{"compound": "orthorhombic NbW", "space_group": "Amm2", "method": "r2SCAN", "longest Nb–neighbour distance in the first coordination sphere [angstrom]": 3.292}
{"compound": "orthorhombic NbSi4Ti", "space_group": "F222", "system": "-3.6% uniaxial strain along [010]", "method": "r2SCAN", "longest Nb–neighbour distance in the first coordination sphere [angstrom]": 2.729, "average lateral strain [%]": 0.317}
{"compound": "Nb3VO8", "space_group": "Pmmm", "method": "r2SCAN", "longest Nb–neighbour distance in the first coordination sphere [angstrom]": 2.067}
{"compound": "orthorhombic BiNbO4", "space_group": "Cmc2_1", "system": "+2% uniaxial strain along [010]", "method": "r2SCAN", "longest Nb–neighbour distance in the first coordination sphere [angstrom]": 2.213, "average lateral strain [%]": -0.181}
{"compound": "monoclinic Nb10Ta", "space_group": "C2/m", "system": "at 5 GPa", "method": "r2SCAN", "longest Nb–neighbour distance in the first coordination sphere [angstrom]": 2.849, "ΔV/V_0 [%]": -2.660}
{"compound": "monoclinic Mo8Nb2Ta", "space_group": "C2/m", "system": "+2% biaxial strain in the (001) plane", "method": "r2SCAN", "longest Nb–neighbour distance in the first coordination sphere [angstrom]": 3.217, "relative change in the (001) interplanar spacing [%]": -1.924}
{"compound": "Ta8NbV5", "space_group": "Pm", "system": "-1% uniaxial strain along [100]", "method": "r2SCAN", "longest Nb–neighbour distance in the first coordination sphere [angstrom]": 2.849, "average lateral strain [%]": 0.422}
{"compound": "monoclinic C4HfMoNb2", "space_group": "C2/m", "system": "-1.5% uniaxial strain along [001]", "method": "r2SCAN", "longest Nb–neighbour distance in the first coordination sphere [angstrom]": 2.250, "average lateral strain [%]": 0.392}
{"compound": "orthorhombic MoNb2S8Ti", "space_group": "Imm2", "method": "r²SCAN+D3(BJ)", "longest Nb–neighbour distance in the first coordination sphere [angstrom]": 2.466}
{"compound": "orthorhombic MoNb3Ta2W6", "space_group": "Immm", "system": "at 3 GPa", "method": "r2SCAN", "longest Nb–neighbour distance in the first coordination sphere [angstrom]": 3.226, "ΔV/V_0 [%]": -1.124}
{"compound": "NbV5", "space_group": "Cmmm", "system": "-1.5% biaxial strain in the (001) plane", "method": "r2SCAN", "longest Nb–neighbour distance in the first coordination sphere [angstrom]": 3.084, "relative change in the (001) interplanar spacing [%]": 1.624}
{"compound": "orthorhombic Hf3Nb3Pt2", "space_group": "Pmm2", "system": "-3% uniaxial strain along [010]", "method": "r2SCAN", "longest Nb–neighbour distance in the first coordination sphere [angstrom]": 3.240, "average lateral strain [%]": 0.623}
{"compound": "TaNb11", "space_group": "Immm", "system": "-1% biaxial strain in the (010) plane", "method": "r2SCAN", "longest Nb–neighbour distance in the first coordination sphere [angstrom]": 2.910, "relative change in the (010) interplanar spacing [%]": 1.299}
{"compound": "orthorhombic HfNb2P", "space_group": "Cmcm", "system": "+1.5% biaxial strain in the (001) plane", "method": "r2SCAN", "longest Nb–neighbour distance in the first coordination sphere [angstrom]": 3.185, "relative change in the (001) interplanar spacing [%]": -1.092}
{"compound": "monoclinic Mo8NbW2", "space_group": "C2/m", "system": "+1.2% biaxial strain in the (001) plane", "method": "r2SCAN", "longest Nb–neighbour distance in the first coordination sphere [angstrom]": 2.794, "relative change in the (001) interplanar spacing [%]": -1.075}
{"compound": "orthorhombic IrNb2O8Ru", "space_group": "Imm2", "system": "+1.5% biaxial strain in the (001) plane", "method": "r2SCAN", "longest Nb–neighbour distance in the first coordination sphere [angstrom]": 2.080, "relative change in the (001) interplanar spacing [%]": -1.550}